At the GGA-PBE level, Gd8MgZn (P4/mmm) shows a ΔE_f of -0.08 eV atom⁻¹.

According to r²SCAN, Au7P10I (P-31m, No. 162) has a shear elastic modulus of 41 GPa and a Young's modulus (Y) of 107 GPa.

At the r²SCAN level, ordered Rb0.5Na0.5PO3 (P1, No. 1) shows a ΔE_f of -2.41 eV atom⁻¹.

According to rev-vdW-DF2, TaBr2Cl3 (Pmmn) has a net magnetization of 0.00 Bohr magnetons per atom.